Computed values

At the r2SCAN level, ZnAl2GeN4 (space group I-42m) (remark: signs depend on the cell's orientation) shows an electronic contribution to the Pockels coefficient r41 of 0.41 pm/V and an electronic contribution to the Pockels coefficient r63 of 0.41 pm/V.
According to r2SCAN, the 193Ir Mössbauer spectrum of NaBaIrF6 (space group P312) has an Ir Mössbauer ΔE_Q of 0.02 mm/s, a main component V_zz of the EFG tensor at Ir of 0.117 ×10²¹ V/m² and an Ir-site field-gradient asymmetry parameter of 0.00.
At the r2SCAN+rVV10 level, hexagonal Si3N4(10-10) with a BaO(100) overlayer shows a potential step due to the interface dipole of -3.89 eV.
At the r2SCAN level, Fe2CoIr3 (space group Cmmm) shows an average atomic basin volume of iron from Bader analysis of 9.1 Å³, an average atomic basin volume of cobalt from Bader analysis of 9.4 Å³ and an average atomic basin volume of iridium from Bader analysis of 17.3 Å³.
At the r2SCAN level, the Mössbauer signal from 197Au nuclei in BaAuGaGe2 (space group I-4m2) shows an Au Mössbauer ΔE_Q of -0.75 mm/s, a main component V_zz of the EFG tensor at Au of -7.03 ×10²¹ V/m² and an Au-site field-gradient asymmetry parameter of 0.00.
At the r2SCAN level, MgZrWO6 (space group P42nm) (at 300 K) shows a κ-weighted median phonon speed of 3.1 km/s.
According to r2SCAN, LaYPt (space group P4/nmm) has a main component V_zz of the EFG tensor at Pt of 22.3 ×10²¹ V/m² and a Pt-site field-gradient asymmetry parameter of 0.00.
At the r2SCAN level, melt-quenched amorphous Fe74Nb5B12C9 (at.%) (remark: a learned potential made the glass; the density missed its lab check) shows a mean coordination by solid-angle shells of 11.825 and a mean bond length by solid-angle shells of 2.499 Å.
At the r2SCAN + SOC level, YNi6Pt6 (space group Immm) shows a magnetic anisotropy constant K of 2.30 MJ/m³, a magnetic anisotropy ΔE of 0.44 meV per magnetic atom, an anisotropy field of 14 T, a hardness parameter κ of 4.16 and a BH_max limit of 33 kJ/m³.
According to r2SCAN, TiPd (space group P4/mmm) has an antiferromagnetic transition temperature of 93 K and a Curie–Weiss θ of 216 K.
At the r2SCAN + SOC level, CsCrF3 (space group I4/mcm) shows an orbital magnetic moment of chromium with spins along c of -0.011 μ_B.
At the r2SCAN level, HfZr2Ir (space group I-42m) shows an absolute value of eQV_zz/h at the iridium nucleus of 481 MHz and a highest pure quadrupole resonance frequency of iridium of 261 MHz.
According to r2SCAN, Hf2CoPt9 (space group P4/mmm) has an absolute value of eQV_zz/h at the cobalt nucleus of 30.1 MHz and a highest pure quadrupole resonance frequency of cobalt of 6.27 MHz.
At the r2SCAN with hybrid band edges level, amorphous SiO2 on 4H-SiC(0001) (remark: a learned potential made the glass; this method failed its lab check) shows a valence band discontinuity ΔE_v (positive if higher in 4H-SiC) of 3.92 eV and an internal photoemission barrier of 6.19 eV. When the interface of SiO2 with SiC (4H) is measured, the valence band offset is 2.9 eV (SiC's edge is the higher, (0001) face, internal photoemission).
According to r2SCAN, Mg2Zr2NiPtZn2 (space group P-4m2) has a main component V_zz of the EFG tensor at Pt of -1.05 ×10²¹ V/m² and a Pt-site field-gradient asymmetry parameter of 0.00.
At the DD-RSH-CAM level, interstitial H in K3Ag3As2 (space group R-3m) shows a transition level ε(1+/1-) measured from the VBM of 1.57 eV and a transition level ε(1+/1-) measured down from the CBM of 0.47 eV.
At the r2SCAN level, NiAsO2 (space group R-3m) shows a Curie point T_c of 75 K, a magnetic transition temperature from mean-field theory (MFT) of 96 K, a Curie–Weiss θ of 96 K and a spin-wave bandwidth of 47 meV.
According to r2SCAN + SOC, electrons in the conduction band of 51R-silicon carbide (space group R3m) has a peak thermoelectric power factor per relaxation time at 300 K of 7.8 ×10¹⁰ W/(m K² s), a peak thermoelectric power factor per relaxation time at 600 K of 28 ×10¹⁰ W/(m K² s) and a peak thermoelectric power factor per relaxation time at 900 K of 55 ×10¹⁰ W/(m K² s).
At the r2SCAN level, azurite Cu3(CO3)2(OH)2 (at 300 K) shows a median mean free path of heat carriers of 34 nm and a median heat-carrier lifetime of 13 ps.
According to r2SCAN, Sr2PdCu4Sb3 (space group P-4m2) has a rigidity modulus of 20.7 GPa, a Young's modulus of 56.9 GPa, a transverse contraction ratio of 0.37 and a universal anisotropy of 1.4.
According to r2SCAN, CuAuZn3 (space group Cmcm) has an absolute value of eQV_zz/h at the gold nucleus of 46.3 MHz and a highest pure quadrupole resonance frequency of gold of 23.1 MHz.
At the r2SCAN level, CrRh3 (space group P63/mmc) (remark: With all its spins parallel, the crystal lies 28 meV per spin above this order in r2SCAN, which is far more than in the model. So its spins don't follow the model, and none of these values can be relied on) shows a mean spins by Hirshfeld partitioning (Cr) of 2.53 μB.
According to r2SCAN+rVV10 with HSE06 band edges, S on F's site in C20H10F2N2O2 (space group P-1) (in equilibrium with the phases into which the crystal would decompose) has a formation energy (charge 0, Fermi level at VBM) of 0.38 eV.
According to r2SCAN + SOC, W3MoSe8 (space group P-6m2) (remark: The undoped crystal's own electrons and holes change the coefficient by 10 μV/K or more up to 10¹⁸ per cm³ at 900 K, and the second set's often at heavier doping and lower temperature too. Those values hang on the gap, and on giving electrons and holes the same relaxation time. r2SCAN usually makes a gap too narrow. HSE06 gives these bands a gap of 1.31 eV) has an intrinsic c-axis conductivity per unit relaxation time (σ_c/τ) at T = 600 K of 0.00013 ×10¹⁸ per Ω m s and an intrinsic c-axis conductivity per unit relaxation time (σ_c/τ) at T = 900 K of 0.0054 ×10¹⁸ per Ω m s.